Computed values

compound, space group, case, functional, remark, result
Fe3C, P6_322, "neutral oxygen interstitial, 24-atom supercell", hybrid DFT (HSE06), -, N(E) within ~0.4 eV of EF 0.325 states/eV per atom; degree of spin polarisation around EF -41.53 %; net spin magnetisation per cell 47.57 μ_B; largest atomic spin magnetic moment 2.864 μ_B
Pd12Zr3Mg, P4/mmm, -, DFT (PBEsol), -, N(E) within ~0.4 eV of EF 0.410 states/eV per atom
ordered Sr2Hf0.5Ti0.5O4, Cmmm, -, SCAN, doubtful: it includes the strain energy of another functional's geometry, E_f -3.48 eV atom⁻¹
AuCs3Ge4, Pmmn, "(100) surface, 7.1 Å slab", r²SCAN+D3(BJ), -, ionization potential 2.33 eV
Rh2MnTi, P4/mmm, "(110) surface, 4.3 Å slab", DFT (r2SCAN), -, total magnetic moment per atom 1.10 Bohr magnetons per atom
CsMgH3, R-3m, "Na substituting for Mg (site 1 of 2), 16.7% Na", DFT (PBEsol), doubtful, net spin magnetisation per cell 0.261 μ_B; largest atomic spin magnetic moment 0.014 μ_B
Sn2Ti6O, P-3m1, "neutral interstitial tin, 27-atom supercell", HSEsol, -, N(E) within ~0.4 eV of EF 0.548 states/eV per atom
Ga4Zn3PtSr2, P-4m2, "neutral strontium vacancy, 30 atoms per supercell, pure elements as reference", DFT (PBEsol), -, formation enthalpy 3.30 eV